Computed values

When Pb2Y2O7 (lead yttrium oxide) (Fd-3m, #227) is calculated with r2SCAN, the calculated lowest direct bandgap including spin-orbit interaction is 1.49 eV.
When Tl2PbHgI6 (thallium lead mercury iodide) (P1, #1) is calculated with r²SCAN+rVV10, the calculated lowest direct bandgap including spin-orbit interaction is 1.69 eV.
When Li2AgPaSe4 (P2/m) is calculated with r2SCAN, the calculated lowest direct bandgap including spin-orbit interaction is 0.18 eV.
We ran r2SCAN on CaBi2F8 (calcium bismuth fluoride) (C2/m, #12) and found that its calculated lowest direct bandgap including spin-orbit interaction is 4.35 eV.
We ran r²SCAN+rVV10 on Sr2BiH (P4/nmm) and found that its calculated lowest direct bandgap including spin-orbit interaction is 0.98 eV.
When BaGePoO6 (P-6c2, #188) is calculated with r2SCAN, the calculated lowest direct bandgap including spin-orbit interaction is 2.32 eV.
We ran r²SCAN+rVV10 on intermetallic Ba3InBi3 (P63/m, #176) and found that its calculated lowest direct bandgap including spin-orbit interaction is 0.79 eV.
We ran r2SCAN on Th2O8As2 (Cm, #8) and found that its calculated lowest direct bandgap including spin-orbit interaction is 3.85 eV.
We ran r2SCAN on Ti2CaTeO8 (C2/m, #12) and found that its calculated lowest direct bandgap including spin-orbit interaction is 2.97 eV.
We ran r2SCAN on SrReO4F (C2/m) and found that its calculated lowest direct bandgap including spin-orbit interaction is 4.07 eV.
When BiCaSe2F (P4/nmm, #129) is calculated with r²SCAN+rVV10, the calculated lowest direct bandgap including spin-orbit interaction is 0.32 eV.
We ran r2SCAN on CsUNbO6 (cesium uranium niobium oxide) (P21/c, #14) and found that its calculated lowest direct bandgap including spin-orbit interaction is 2.16 eV.